* Sr3Li2Zn2As4 (space group P-3m1): PET-MAD-S 1.6 (machine-learned potential) frequency of the lowest Γ-point optical mode (negative values denote imaginary frequencies) 39.98 cm^-1
* SrNi2In2 (space group C2/m): r2SCAN meta-GGA frequency of the lowest Γ-point optical mode (negative values denote imaginary frequencies) 94.77 cm^-1
* CoNi4 (space group R-3m): SevenNet-l3i5 (machine-learned potential) frequency of the lowest Γ-point optical mode (negative values denote imaginary frequencies) 89.32 cm^-1
* MgRuGa (space group Cmcm): PET-OMat-S (machine-learned potential) frequency of the lowest Γ-point optical mode (negative values denote imaginary frequencies) 73.44 cm^-1
* Ti2Au2AlTl (space group P-4m2): DFT (PBEsol) frequency of the lowest Γ-point optical mode (negative values denote imaginary frequencies) 77.42 cm^-1
* Au2HgSiSSe3 (space group Cm): r2SCAN meta-GGA (remark: doubtful: it relaxed to a cell whose proportions differ from the given one's by over 8%) frequency of the lowest Γ-point optical mode (negative values denote imaginary frequencies) 18.25 cm^-1
* InAlAs2 (space group P3m1), -3% biaxial strain parallel to (11-20): DFT-LDA frequency of the lowest Γ-point optical mode (negative values denote imaginary frequencies) 44.05 cm^-1
* Ag8Ge (space group I4/mmm): DFT (PBEsol) frequency of the lowest Γ-point optical mode (negative values denote imaginary frequencies) 80.12 cm^-1
* V6C3P (space group R3): PET-OMAD-S (machine-learned potential) frequency of the lowest Γ-point optical mode (negative values denote imaginary frequencies) 148.1 cm^-1
* Gd2Pd6In (space group P-3m1): HSE06 hybrid DFT frequency of the lowest Γ-point optical mode (negative values denote imaginary frequencies) 61.37 cm^-1
* C6H8B2Te4 (space group P-1): rVV10 frequency of the lowest Γ-point optical mode (negative values denote imaginary frequencies) 26.84 cm^-1
* Ru3Cu2Si5 (space group R-3m): PET-OMat-S (machine-learned potential) frequency of the lowest Γ-point optical mode (negative values denote imaginary frequencies) -70.27 cm^-1
* double perovskite Ba2MgUO6: DFT (PBEsol) frequency of the lowest Γ-point optical mode (negative values denote imaginary frequencies) -69.31 cm^-1, orientationally averaged electronic relative permittivity εr,∞ 4.422, directionally averaged long-wavelength refractive index 2.103, birefringence (ne − no) 0.000
* Na2MgBr2Cl2 (space group I4/mmm): DFT (PBEsol) frequency of the lowest Γ-point optical mode (negative values denote imaginary frequencies) -56.88 cm^-1, orientationally averaged electronic relative permittivity εr,∞ 2.913, directionally averaged long-wavelength refractive index 1.707, birefringence (ne − no) 0.015
* NiPtIr6 (space group P4/nmm): SevenNet-0 (machine-learned potential) frequency of the lowest Γ-point optical mode (negative values denote imaginary frequencies) 39.85 cm^-1
* C2F6Hg2O6S2 (space group P-1), at 6 GPa: r²SCAN+D3(BJ) frequency of the lowest Γ-point optical mode (negative values denote imaginary frequencies) 35.54 cm^-1
* Ti8PdAuZn2 (space group I4/mmm): PET-OMAD-S (machine-learned potential) frequency of the lowest Γ-point optical mode (negative values denote imaginary frequencies) 41.93 cm^-1
* Rb2CaMgSb2 (space group P-4m2): optB88-vdW frequency of the lowest Γ-point optical mode (negative values denote imaginary frequencies) 55.69 cm^-1
* Zn2TaN3 (space group C2/m): SevenNet-0 (machine-learned potential) frequency of the lowest Γ-point optical mode (negative values denote imaginary frequencies) 32.54 cm^-1
* Hg3Zn2Te5 (space group Cm): Stillinger-Weber (force field) frequency of the lowest Γ-point optical mode (negative values denote imaginary frequencies) 41.11 cm^-1
* RhPtAl2 (space group P4/mmm): vdW-DF2 frequency of the lowest Γ-point optical mode (negative values denote imaginary frequencies) 23.38 cm^-1, power reflection coefficient at 589 nm 43.34 %, real refractive index (589 nm) 2.766, extinction coefficient at 589 nm 2.312, real refractive index (193 nm) 2.015, extinction coefficient at 193 nm 1.984
* Eu4MgIn3 (space group R-3m): DFT (PBEsol) frequency of the lowest Γ-point optical mode (negative values denote imaginary frequencies) 49.63 cm^-1
* Ta5Sb (space group P2/m): DFT (PBEsol) frequency of the lowest Γ-point optical mode (negative values denote imaginary frequencies) 59.07 cm^-1
* PbHgSSe (space group Cm): MACE-MPA-0 (machine-learned potential) frequency of the lowest Γ-point optical mode (negative values denote imaginary frequencies) -53.93 cm^-1
* InAs (space group P6_3mc), same cell size and shape as InSb: DFT-LDA frequency of the lowest Γ-point optical mode (negative values denote imaginary frequencies) 48.22 cm^-1
* HfOS (space group P213): r2SCAN meta-GGA frequency of the lowest Γ-point optical mode (negative values denote imaginary frequencies) 107.6 cm^-1, orientationally averaged electronic relative permittivity εr,∞ 6.531, directionally averaged long-wavelength refractive index 2.556, birefringence (ne − no) 0.000
* InGa4P5 (space group Cm): GFN1-xTB (tight binding) frequency of the lowest Γ-point optical mode (negative values denote imaginary frequencies) 62.15 cm^-1
* Au7Pt2 (space group P-31m): EAM (force field) frequency of the lowest Γ-point optical mode (negative values denote imaginary frequencies) 40.10 cm^-1
* Nb2Co2In (space group P4/mbm): GAM frequency of the lowest Γ-point optical mode (negative values denote imaginary frequencies) 111.6 cm^-1
* Ce4IrSeS2 (space group P2/m): MACE-MPA-0 (machine-learned potential) frequency of the lowest Γ-point optical mode (negative values denote imaginary frequencies) 66.83 cm^-1
* ThFe2Si2 (space group I4/mmm), -1.2% uniaxial strain along [100]: DFT (PBEsol) frequency of the lowest Γ-point optical mode (negative values denote imaginary frequencies) 134.6 cm^-1
* Be2Zn3S3Te2 (space group R3m): MACE-MPA-0 (machine-learned potential) frequency of the lowest Γ-point optical mode (negative values denote imaginary frequencies) 32.34 cm^-1